Simulation summary

C13H12N2O2 (P-1)
functional: rVV10
remark: doubtful
reciprocal of the direction-averaged inverse hole effective mass: 4.251 m_0